First-principles data

| crystal | symmetry | system | functional | computed VBM–CBM gap [eV] | expt. |
|---|---|---|---|---|---|
| rhombohedral CdInGaSiO$_6$ | R3, #146 | - | WC | 1.83 | - |
| L12 TiRh$_3$ | - | uniaxial strain ∥ [001]: -3% | rMS-RPBEl | 0.00 | unstrained TiRh3 (Pm-3m): band gap 0 eV (a metal, no gap) |
| orthorhombic InBPSb | Pmm2, #25 | - | r²SCAN+D4 | 0.00 | - |
| B2 AuMg | Pm-3m | +0.75% biaxial strain in the (001) plane | HSE12+SOC | 0.00 | - |
| hexagonal magnesium hafnium indium nitride MgHf$_4$InN$_2$ | P-6m2, #187 | - | r²SCAN+SOC | 0.00 | - |
| trigonal Zr$_3$SSe$_5$ | P3m1, #156 | 1 GPa | r²SCAN+D3(BJ) | 0.55 | - |
| cubic sodium cadmium zinc fluoride Na$_2$CdZnF$_6$ | Fm-3m, #225 | - | HSE06 hybrid DFT | 4.95 | - |
| rhombohedral RaSrBiAsO$_6$ | R3, #146 | lattice parameters set to BaSrBiAsO$_6$ values | SCAN | 2.05 | - |
| AlB2PAs2 | Imm2 | +2% uniaxial strain along [010] | evGW0@r²SCAN | 1.35 | - |
| orthorhombic MgZnSiO$_4$ | Imma, #74 | - | DD-r²SCANH+SOC | 6.59 | - |
| InGa2Al3Sb6 | P3m1 | - | HSE06 hybrid DFT | 0.77 | - |
| tetragonal yttrium bismuth oxide Y$_2$BiO$_2$ | I4/mmm, #139 | (100) in-plane biaxial strain of -1.2% | WC | 0.00 | unstrained Y2BiO2 (I4/mmm): band gap 0 eV (a metal, no gap) |
| CuBTe2 | I-42d | - | HSE06 hybrid DFT | 1.78 | - |
| monoclinic CaCd$_3$F$_4$Cl$_4$ | Pm, #6 | - | DFT-LDA | 3.04 | - |
| Ba3Au2Cd2As4 | P-3m1 | on the lattice of Ba3Au2Zn2As4 | DFT-LDA | 0.00 | - |
| tetragonal intermetallic Y$_2$PtAg | P4/mmm, #123 | - | HSE06 hybrid DFT | 0.00 | - |